Calculated properties

According to PBE0-D3(BJ)/SMD//B3LYP-D4 with no outer waters, the aqueous equilibrium [Hf(OH)2(H2O)6]²⁺ + C9H7NO ⇌ [Hf(C9H6NO)(OH)(H2O)5]²⁺ + 2 H2O (ligand, in any protonation state: 8-hydroxyquinolinate) (remark: not checked against measurements, and ωB97M-V/SMD's mean absolute error on binding constants is 9.3 log units) has a log10 of the equilibrium constant at 25 °C of 7.7.

According to ωB97M-V/SMD//B3LYP-D4 with no outer waters, the aqueous complexation of [TiO(H2O)5]²⁺ by C3H6O3 yielding [Ti(C3H5O3)(OH)(H2O)3]²⁺ + 2 H2O (ligand, in any protonation state: L-lactate) (remark: not checked against measurements, and ωB97M-V/SMD's mean absolute error on binding constants is 9.3 log units) has a log10 of the equilibrium constant at 25 °C of -0.4 and a standard Gibbs energy of reaction at 25 °C of 2.2 kJ/mol.

At the ωB97M-V/SMD//B3LYP-D4 with 12 explicit outer waters level, the aqueous complexation of [TiO(H2O)5]²⁺ by C10H16N2O8 yielding [Ti(C10H14N2O8)(H2O)2]²⁺ + 4 H2O (ligand, in any protonation state: ethylenediaminetetraacetate) (remark: not checked against measurements, and ωB97M-V/SMD's mean absolute error on binding constants is 2.5 log units; a species often fell apart among outer waters) shows a log10 of the equilibrium constant at 25 °C of 4.2 and a standard Gibbs energy of reaction at 25 °C of -23.7 kJ/mol.

At the ωB97M-V/C-PCM//B3LYP-D4 with no outer waters level, the aqueous 1:1 reaction between [WO2(C3H2O4)(OH)2]²⁻ and neutral C3H4O4 yielding [WO2(C3H2O4)2]²⁻ with loss of 2 H2O (ligand, in any protonation state: malonate) (remark: not checked against measurements, and ωB97M-V/SMD's mean absolute error on binding constants is 9.3 log units) shows a log10 of the equilibrium constant at 25 °C of 7.7.

At the DLPNO-CCSD(T)/CBS//B3LYP-D4 plus ωB97M-V/SMD solvation with no outer waters level, the equilibrium in water between reactants [VO2(C2H4O2)(H2O)3]⁺ + C2H4O2 and products [VO2(C2H4O2)2(H2O)2]⁺ + H2O (ligand, in any protonation state: acetate) (remark: not checked against measurements, and ωB97M-V/SMD's mean absolute error on binding constants is 9.3 log units) shows a log10 of the equilibrium constant at 25 °C of -3.3.

At the ωB97M-V/SMD//B3LYP-D4 with no outer waters level, the aqueous equilibrium [TaO(OH)4(H2O)]⁻ + C2H6O2 ⇌ [Ta(C2H4O2)(OH)4]⁻ + 2 H2O (ligand, in any protonation state: ethylene glycol) (remark: not checked against measurements, and ωB97M-V/SMD's mean absolute error on binding constants is 9.3 log units) shows a log10 of the equilibrium constant at 25 °C of 4.6 and a standard Gibbs energy of reaction at 25 °C of -26.0 kJ/mol.

According to r²SCAN-D4/SMD//B3LYP-D4 with 12 explicit outer waters, the reaction [Ru(OH)4(H2O)2] + NO3⁻ + H⁺ ⇌ [Ru(NO3)(OH)3(H2O)2] + H2O in aqueous solution (ligand, in any protonation state: nitrate) (remark: not checked against measurements, and ωB97M-V/SMD's mean absolute error on binding constants is 2.5 log units) has a log10 of the equilibrium constant at 25 °C of 0.0.

At the PBE0-D3(BJ)/SMD//B3LYP-D4 with no outer waters and a literature proton hydration energy level, the reaction [Nb(SO4)(OH)3(H2O)2] + HSO4⁻ + H⁺ ⇌ [NbO(HSO4)(SO4)(H2O)3] + H2O in aqueous solution (ligand, in any protonation state: sulfate) (remark: not checked against measurements, and ωB97M-V/SMD's mean absolute error on binding constants is 9.3 log units) shows a log10 of the equilibrium constant at 25 °C of -2.7.

According to ωB97M-V/SMD//B3LYP-D4 with no outer waters, the binding of neutral C6H15NO3 to [Hf(OH)4(H2O)2] in water yielding [Hf(C6H12NO3)(OH)(H2O)2] and 3 H2O (ligand, in any protonation state: triethanolamine) (remark: not checked against measurements, and ωB97M-V/SMD's mean absolute error on binding constants is 9.3 log units) has a log10 of the equilibrium constant at 25 °C of 9.2 and a standard Gibbs energy of reaction at 25 °C of -52.3 kJ/mol.

According to ωB97M-V/C-PCM//B3LYP-D4 with no outer waters, the binding of neutral C6H9NO6 to [Hf(OH)4(H2O)2] in water yielding [Hf(C6H6NO6)(OH)(H2O)3] and 2 H2O (ligand, in any protonation state: nitrilotriacetate) (remark: not checked against measurements, and ωB97M-V/SMD's mean absolute error on binding constants is 9.3 log units) has a log10 of the equilibrium constant at 25 °C of 23.8.

At the LC-ωPBE-D3(BJ)/SMD//B3LYP-D4 with no outer waters level, the aqueous 1:1 reaction between [Ge(C2O4)2(OH)2]²⁻ and neutral C2H2O4 yielding [Ge(C2O4)3]²⁻ with loss of 2 H2O (ligand, in any protonation state: oxalate) (remark: not checked against measurements, and ωB97M-V/SMD's mean absolute error on binding constants is 9.3 log units) shows a log10 of the equilibrium constant at 25 °C of 9.5.

According to r²SCAN-D4/SMD//B3LYP-D4 with no outer waters, the aqueous equilibrium [TeO(OH)2(H2O)] + C2H4O2 ⇌ [Te(C2H3O2)(OH)3(H2O)] (ligand, in any protonation state: acetate) (remark: not checked against measurements, and ωB97M-V/SMD's mean absolute error on binding constants is 9.3 log units) has a log10 of the equilibrium constant at 25 °C of 2.2.